| crystal | space group | system | functional | remark | result | measured |
|---|---|---|---|---|---|---|
| Co2B | I4/mcm, #140 | at 8 GPa | LDA | - | net spin moment 0.45 Bohr magnetons per atom | Co2B (I4/mcm) at ambient pressure: saturation moment per atom = 0.507 μB (printed per 3d atom) |
| Fe3Co4Ge | P4/mmm | at 4 GPa | HSE06 | without LO-TO splitting | highest phonon wavenumber at q = 0 (without LO–TO splitting) 308 cm^-1 | - |
| RhScBr6 | C2, #5 | lattice fixed to that of RhAlBr6 | HSE06+D3 | - | mean NN distance 2.498 Å; average of the 6 shortest interatomic distances from the Sc site 2.621 Å | - |
| In3Al2P3Sb2 | R3m | +2.25% shear strain between [11-20] and [0001] | r2SCAN | without LO-TO splitting | highest phonon wavenumber at q = 0 (without LO–TO splitting) 428 cm^-1 | - |
| Li2InGaO4 | I-4, #82 | at 12 GPa | B3PW91 | - | calculated minimum vertical band gap 4.391 eV | - |
| Cs2PdF6 | P-3m1, #164 | at 20 GPa | r2SCAN | - | cell parameter a 5.696 Å; unit-cell parameter c 4.357 Å; density 6.595 g/cm³; mean NN distance 2.074 Å; minimum distance from F to its nearest neighbors 1.891 Å; distance from fluorine to the furthest atom in its first coordination sphere 1.891 Å | - |
| SrGaAs | P3m1 | - | revTPSS | - | mean atomic volume 25.8 Å3/atom | - |
| LiGaSSe | I212121 | -2% biaxial strain in the (010) plane | HSE06 | - | mean atomic volume 21.2 Å3/atom | - |
| Sn3Ge8C | P3m1, #156 | - | MACE-MPA-0 (machine-learned potential) | - | lowest ω_opt(Γ) (< 0 if imaginary) 28.95 cm^-1 | - |
| SrMg2AsSb | P3m1 | on the lattice of CaMg2AsSb | HSE06 | - | calculated minimum vertical band gap 1.845 eV | - |
| Cd2Mg2S3Te | R3m, #160 | - | r2SCAN | - | ΔE_f -1.12 eV per atom | - |
| NaLiBe2P2 | P-3m1 | on the lattice of NaLiBe2As2 | r2SCAN | without LO-TO splitting | highest phonon wavenumber at q = 0 (without LO–TO splitting) 573 cm^-1 | - |
| InAuSn | I4/mmm, #139 | - | AM05 | - | DOS near E_F (about ±0.2 eV) 0.438 states/eV per atom | - |
| TaPd2Al | P4/mmm, #123 | - | optB88-vdW | - | mean atomic volume 15.4 Å3/atom | - |
| CaPbO2S | P4mm, #99 | - | r2SCAN | - | density 5.514 g/cm³; mean NN distance 2.270 Å; cell parameter a 3.963 Å; unit-cell parameter c 5.968 Å; average of the 4 shortest interatomic distances from the Pb site 2.178 Å | - |
| defect chalcopyrite MnGa2Se4 | - | - | PBEsol | - | net spin moment 0.71 Bohr magnetons per atom | - |
| ZnO | P6_3/m, #176 | - | GAM | - | ΔE_f -1.25 eV per atom | ZnO (hexagonal, P63mc): formation enthalpy = -350.5 kJ/mol, or -1.816 eV/atom (298 K) |
| Ca3Sr3As4P2 | P-62m, #189 | - | r2SCAN | - | VRH shear modulus G 29.32 GPa; Hill-averaged Young's modulus 73.14 GPa; single-crystal elastic constant C11 89.15 GPa; single-crystal elastic constant C12 35.14 GPa; single-crystal elastic constant C13 23.36 GPa; single-crystal elastic constant C33 92.05 GPa | - |
| YInSe2S | Cc, #9 | - | r2SCAN | - | average ε_∞ 7.707; static refractive index n(0) averaged over directions 2.776 | - |
| ordered TiZn0.75Hg0.25 | I4/mmm, #139 | - | MACE-MPA-0 (machine-learned potential) | - | lowest ω_opt(Γ) (< 0 if imaginary) 89.09 cm^-1 | - |
| Ca3Ta2O8 | R-3m, #166 | - | PBEsol | - | static relative permittivity 35.6 | - |
| TaCrSiC3 | P3m1, #156 | - | PBEsol | without LO-TO splitting | highest phonon wavenumber at q = 0 (without LO–TO splitting) 744 cm^-1 | - |
| Rb2CdZnP2 | P-6m2, #187 | - | r2SCAN | - | CBM effective mass 0.10 mₑ | - |
| alpha-Sn | Fd-3m | +0.8% uniaxial strain along [001] | r2SCAN | - | density 5.550 g/cm³; mean NN distance 2.847 Å; minimum distance from Sn to its nearest neighbors 2.847 Å; distance from tin to the furthest atom in its first coordination sphere 2.847 Å; average Poisson strain -0.261 % | unstrained Sn (diamond, Fd-3m): density = 5.765 g/cm³ (293 K) |
| CeHCl2 | P6_3/mmc, #194 | - | LDA+U+SOC | doubtful: the run may have ended in a false, metastable or unconverged electronic or spin state | maximum local spin moment 0.005 μ_B | - |
| AlIn3S2Se4 | Cm, #8 | lattice fixed to that of AlGa3S2Se4 | r2SCAN | without LO-TO splitting | highest phonon wavenumber at q = 0 (without LO–TO splitting) 487 cm^-1 | - |
| SrSiNb2O8 | C2/m, #12 | - | PBEsol | without LO-TO splitting | highest phonon wavenumber at q = 0 (without LO–TO splitting) 934 cm^-1 | - |
| LiAgBiAsO6 | R3, #146 | - | HSE06 | - | ΔE_f -1.01 eV per atom | - |
| ordered In0.6Al0.4P | I-4m2, #119 | - | rev-vdW-DF2 | - | mean atomic volume 23.7 Å3/atom | - |
| Pt4S2Se5Te | P3m1, #156 | under biaxial strain of +1% in the (0001) plane | sX-LDA | - | DOS near E_F (about ±0.4 eV) 0.240 states/eV per atom | - |
| Na2InGaS4 | I-4 | - | r2SCAN | - | cell parameter a 6.400 Å; unit-cell parameter c 9.618 Å; density 3.024 g/cm³; mean NN distance 2.429 Å | - |
| Sc3Zn2Ga | P-3m1, #164 | - | HSE06 | - | ΔE_f -0.51 eV per atom | - |